Calculated properties

crystal	space group	functional	result
orthorhombic Mn2Pd7Au2	Imm2, #44	r2SCAN meta-GGA	sizes of spin moments (with spin-orbit coupling, Mn) 4.10 μB
monoclinic LaMn3Si2	C2/m, #12	r2SCAN meta-GGA	resistivity times mean free path along worst axis 44.9 ×10⁻¹⁶ Ω m²
triclinic RbTaH2Cl8	P-1, #2	r²SCAN+rVV10	calculated band gap 3.16 eV
tetragonal ordered Ba0.5Sr0.5MoO3	I4/mmm, #139	r²SCAN+U	net moment 0.00 μB per atom
triclinic C14H14OSe	P-1, #2	HSE06 hybrid DFT	calculated band gap 4.37 eV
Hf2TaIn	P4/mmm	r2SCAN meta-GGA	elastic constant (C11) 147 GPa; elastic constant (C12) 131 GPa; elastic constant (C13) 99.7 GPa; elastic constant (C33) 153 GPa; elastic constant (C44) 91.5 GPa; elastic constant (C66) 84.1 GPa
AgTcO4Br	C2/m	r²SCAN shifted to the HSE06 gap	refractive index at 589 nm (at 29° from c) 4.43; refractive index at 589 nm (at 15° from a) 2.11; refractive index at 589 nm (along b) 2.29
Zr6VGa2	P-62m	r2SCAN meta-GGA	permittivity at 633 nm (ε1) -1.7; permittivity at 633 nm (ε2) 22
Bi2SF4	P42/mnm	r2SCAN meta-GGA	quadrupole coupling size (S) 2.58 MHz; highest NQR line (S) 1.29 MHz; field gradient Vzz (F) -7.15 ×10²¹ V/m²; field gradient's asymmetry (F) 0.29
monoclinic LaO(OH)	P2_1/m, #11	r2SCAN meta-GGA	nearest neighbours (O–H) 0.96 Å; nearest neighbours (La–O) 2.40 Å
BiScNpO6	P-31c	r²SCAN shifted to the HSE06 gap	refractive index at long wavelengths 2.30; electronic permittivity 5.30; refractive index at 589 nm 2.42; birefringence at long wavelengths 0.112; birefringence at 589 nm 0.104; Abbe number 13
monoclinic CaSn5Te6	C2/m, #12	r²SCAN+rVV10 shifted to the HSE06 gap	refractive index at long wavelengths 5.34; electronic permittivity 28.5; refractive index at 589 nm 4.80; birefringence at long wavelengths 0.093; birefringence at 589 nm 1.383; onset of direct absorption at 1 per μm 0.88 eV